DFT results

## Zn4TaTi (F-43m)
DFT-r2SCAN results
Ti 3d orbital occupancy per atom: 3.2
DOS-weighted average of E − E_F over occupied Ti 3d states: -1.29 eV
Ta 5d orbital occupancy per atom: 4.6
DOS-weighted average of E − E_F over occupied Ta 5d states: -1.77 eV
Zn 3d orbital occupancy per atom: 9.9
DOS-weighted average of E − E_F over occupied Zn 3d states: -7.58 eV

## Nb5Au4Si4 (I4/m)
DFT-r2SCAN results
Nb 4d orbital occupancy per atom: 4.4
DOS-weighted average of E − E_F over occupied Nb 4d states: -2.49 eV
Au 5d orbital occupancy per atom: 9.6
DOS-weighted average of E − E_F over occupied Au 5d states: -5.73 eV
Si 3p orbital occupancy per atom: 3.0
DOS-weighted average of E − E_F over occupied Si 3p states: -4.15 eV

## C10H6Cl4GaNSe2 (P-1)
r²SCAN+rVV10 results
Ga 4p orbital occupancy per atom: 0.9
DOS-weighted average of E − E_VBM over occupied Ga 4p states: -3.29 eV
C 2p orbital occupancy per atom: 2.8
DOS-weighted average of E − E_VBM over occupied C 2p states: -4.87 eV
Se 4p orbital occupancy per atom: 3.4
DOS-weighted average of E − E_VBM over occupied Se 4p states: -3.55 eV

## HfTiAs (P4/nmm)
DFT-r2SCAN results
Hf 5d orbital occupancy per atom: 3.2
DOS-weighted average of E − E_F over occupied Hf 5d states: -2.70 eV
Ti 3d orbital occupancy per atom: 3.1
DOS-weighted average of E − E_F over occupied Ti 3d states: -1.59 eV
As 4s orbital occupancy per atom: 1.4
DOS-weighted average of E − E_F over occupied As 4s states: -12.44 eV